Computed values

According to r²SCAN, orthorhombic HfLu2O5 in Pnma has an enthalpy of formation of -3.8 eV/atom.
When MnAs (NiAs type, P63/mmc) is measured, the ordered moment is 3.4 μB (for Mn). When MnAs (hexagonal, P63/mmc) is measured, the saturation magnetisation is 0.842 T. According to r²SCAN, hexagonal MnAs in P6_3/mmc has a maximum on-site magnetic moment of 4.06 μB, a magnetic polarization J of 1.29 T, an absolute value of the spin polarization at EF of 50 % and an energetic preference for ferromagnetism over the lowest-lying alternative ordering of 42 meV per magnetic atom.
According to r2SCAN+rVV10, Zn4GeTe5 in P3m1 has an enthalpy of formation of -0.4 eV/atom.
According to r2SCAN+rVV10, tetragonal CuScK2P2 in P-4m2 has a volumetric mass density of 3.00 g/cm3, a formation energy with respect to competing phases of 35 meV/atom and an atomization energy per atom of 3.70 eV/atom.
At the r2SCAN+D4 level, the (10-2) surface of TiTe3 in P21/m shows a γ_surf of 0.2 J m⁻².
According to r²SCAN, orthorhombic HfGd2SrO6 in Cmc2_1 has a modulus of rigidity of 48 GPa and a Young modulus of 127 GPa.
According to HSE06, as a correction to r2SCAN+rVV10, a (011) slab of triclinic HgBiF8 in P-1 (remark: a learned potential puts a cut that couldn't be used 0.08 J/m² lower) has an E_vac − E_VBM (HSE06) of 10.70 eV and a HSE06 electron affinity of the most stable surface of 7.71 eV.
At the r²SCAN level, Hf24Ti7OsO64 in Cm shows an enthalpy of formation of -3.6 eV/atom.
At the r2SCAN+rVV10 level, monoclinic Ba4KRbO5 in P2/m shows a modulus of rigidity of 23 GPa and a Young modulus of 56 GPa.
According to r²SCAN, hexagonal MoY6Sb2 in P-62m (spin-unpolarized) has a volumetric mass density of 5.74 g/cm3, an atomization energy per atom of 4.55 eV/atom and a density of states at the Fermi level of 0.532 per eV per atom.
According to HSE06, triclinic LaSr12Ba4SbS16 in P-1 has a computed band gap of 1.7 eV.
At the HSE06 level, beta-TeO3 shows a HSE06 conduction-band complexity factor of 1, a HSE06 conduction-band effective mass in the light-mass direction of 0.43 m₀, a HSE06 electron effective mass along the heaviest direction of 0.57 m₀, an assured electron complexity factor (HSE06) of 1, an assured HSE06 electron DOS effective mass of 0.50 m₀ and a smallest vertical energy difference, up to 5 eV, between the electron band and the next band near the conduction band edge in HSE06 of 4.76 eV.